First-principles data

CsY(SeO3)Cl2 [P21/c] / r2SCAN+rVV10 / ΔE(VB1–VB2): 0.00 eV